We ran r2SCAN+rVV10 on the reaction SnH3* → SnH* + H2(g) (elimination from an adsorbed fragment; the group's H leaves with one of its own H atoms) at two bonded surface atoms (Si-SnH3 and Si-H) on H-covered Si(110) surface, apart from the reacting sites (A = 1.25 nm² per surface cell) (remark: not checked against measurements; a higher saddle may lie on the way; the surface rearranged as it relaxed) and found that its energy barrier is 1.36 eV and its reverse activation barrier measured from the adsorbed final state is 0.88 eV.
When the reaction Ru(PhEt)(Et-chd) → Ru(PhEt)* + Et-chd (with further changes of bonds; Ru(PhEt)(Et-chd) = (1-ethyl-1,4-cyclohexadiene)(ethylbenzene)ruthenium) on amorphous SiO$_{2}$ surface with an OH density of 4.1 nm⁻² (A = 1.45 nm² per cell) is calculated with rev-vdW-DF2//r2SCAN+rVV10 (remark: r2SCAN+rVV10 missed its lab check on barriers; a higher saddle may lie on the way; a lower path may exist; one patch of a glass that a learned potential made; other bonds change too; the adsorbed and transition states count from slightly different forms of the surface; the products lie above the transition state; the slab has a lower form), the reaction barrier from the adsorbed state is 1.54 eV.